DFT results

compound	symmetry	system	functional	remark	result
rhombohedral Ga₅N₃P₂	R3m, #160	-	HSE06	-	near-Fermi-level density of states (DOS, window half-width ≈ 0.4 eV) 0.034 states/eV per atom
monoclinic Hf₄SSeTe₆	Pm, #6	-	rVV10	-	near-Fermi-level density of states (DOS, window half-width ≈ 0.4 eV) 0.386 states/eV per atom
orthorhombic TiNbW₂N₄	Pmm2, #25	-	LDA	-	near-Fermi-level density of states (DOS, window half-width ≈ 0.4 eV) 0.321 states/eV per atom
rhombohedral Co₂AgCu₄	R3m, #160	point defect Fe_Co (site 1 of 2), dopant: Fe, 25%	r²SCAN	-	near-Fermi-level density of states (DOS, window half-width ≈ 0.4 eV) 0.497 states/eV per atom; spin polarization near the Fermi level -45.10 %; net spin magnetization integrated over the cell 8.647 μ_B; maximum site-projected spin moment 2.985 μ_B
Fe2P-type Pt₂Ge	-	-	LDA (VWN)	-	near-Fermi-level density of states (DOS, window half-width ≈ 0.4 eV) 0.244 states/eV per atom
C15 PuRu₂	-	neutral point defect Ru_Pu, supercell size: 24 atoms	BEEF-vdW	-	near-Fermi-level density of states (DOS, window half-width ≈ 0.4 eV) 2.385 states/eV per atom; spin polarization near the Fermi level 21.73 %; net spin magnetization integrated over the cell 16.54 μ_B; maximum site-projected spin moment 4.857 μ_B
hexagonal Y₁₀Sn₃As₃	P6̄2m, #189	neutral point defect Oᵢ, supercell size: 32 atoms	r²SCAN	-	near-Fermi-level density of states (DOS, window half-width ≈ 0.4 eV) 0.631 states/eV per atom
Sc2TeS	P63/mmc	neutral O interstitial, 32-atom cell	HSE12s	-	near-Fermi-level density of states (DOS, window half-width ≈ 0.4 eV) 0.330 states/eV per atom
trigonal TaMoS₃Se	P3m1, #156	neutral point defect V_S (site 6 of 6), supercell size: 36 atoms	r²SCAN+D3(BJ)	-	near-Fermi-level density of states (DOS, window half-width ≈ 0.4 eV) 0.279 states/eV per atom
monoclinic CoPt₃Ni₂Al₆	C2/m, #12	point defect Ga_Al (next to 2 Co, 2 Ni and 4 Pt), substitution level 1/12	PBEsol	not the ground state	near-Fermi-level density of states (DOS, window half-width ≈ 0.4 eV) 0.438 states/eV per atom; spin polarization near the Fermi level -9.85 %; net spin magnetization integrated over the cell 1.782 μ_B; maximum site-projected spin moment 0.792 μ_B
rhombohedral Ca₄Au₂Ge	R3̄m, #166	point defect Na_Ca (5-fold site), dopant: Na, 6.25%	r²SCAN+SOC	-	near-Fermi-level density of states (DOS, window half-width ≈ 0.4 eV) 0.347 states/eV per atom
tetragonal MgPtIn₄	I4/mcm, #140	point defect Co_Pt, substitution level 1/4	HSEsol	-	near-Fermi-level density of states (DOS, window half-width ≈ 0.4 eV) 0.393 states/eV per atom
rhombohedral SnGeIn₄Se₈	R3m, #160	neutral point defect V_Se (next to 1 Ge, 2 In and 1 Sn), supercell size: 28 atoms	HSE06	-	near-Fermi-level density of states (DOS, window half-width ≈ 0.4 eV) 0.228 states/eV per atom
cubic VCrFe₂	F4̄3m, #216	point defect Ru_Fe (next to 4 Cr and 4 Fe), dopant: Ru, 12.5%	r²SCAN	doubtful	near-Fermi-level density of states (DOS, window half-width ≈ 0.4 eV) 0.933 states/eV per atom; spin polarization near the Fermi level 13.31 %; net spin magnetization integrated over the cell 16.36 μ_B; maximum site-projected spin moment 2.535 μ_B
orthorhombic Co₆Ga₅Al	Cmmm, #65	neutral point defect V_Co (next to 1 Al and 7 Ga), supercell size: 36 atoms	r²SCAN	-	near-Fermi-level density of states (DOS, window half-width ≈ 0.4 eV) 0.462 states/eV per atom
CaRuPtSi2	I-4m2	Ga substituting for Si, 1 in 10	optB88-vdW	-	near-Fermi-level density of states (DOS, window half-width ≈ 0.4 eV) 0.358 states/eV per atom
Y8SbTe4Se3	R-3m	-	r²SCAN	-	near-Fermi-level density of states (DOS, window half-width ≈ 0.4 eV) 0.433 states/eV per atom
MgSc2Br6	C2/m	-	r²SCAN+rVV10	-	near-Fermi-level density of states (DOS, window half-width ≈ 0.4 eV) 0.492 states/eV per atom
cubic Fe₃Ge	Pm3̄m, #221	point defect Re_Fe, dopant: Re, 16.7%	AM05	-	near-Fermi-level density of states (DOS, window half-width ≈ 0.4 eV) 0.875 states/eV per atom; spin polarization near the Fermi level -29.75 %; net spin magnetization integrated over the cell 12.65 μ_B; maximum site-projected spin moment 2.478 μ_B
BaIrP	Cmce	-	HSE06	-	near-Fermi-level density of states (DOS, window half-width ≈ 0.4 eV) 0.282 states/eV per atom
tetragonal RuCoCu₂	P4/mmm, #123	point defect Pd_Ru, substitution level 1/9	HSE03	-	near-Fermi-level density of states (DOS, window half-width ≈ 0.4 eV) 0.495 states/eV per atom; spin polarization near the Fermi level -17.69 %; maximum site-projected spin moment 2.260 μ_B
Sc2Zr3N4	P-3m1	Bi substituting for Sc, 1 in 8	r²SCAN	-	near-Fermi-level density of states (DOS, window half-width ≈ 0.4 eV) 0.337 states/eV per atom
orthorhombic BaHg₂	Imma, #74	neutral point defect V_Hg, supercell size: 24 atoms	HSE06	-	near-Fermi-level density of states (DOS, window half-width ≈ 0.4 eV) 0.660 states/eV per atom
Ti6BSb2	P-62m	-	LDA	-	near-Fermi-level density of states (DOS, window half-width ≈ 0.4 eV) 0.707 states/eV per atom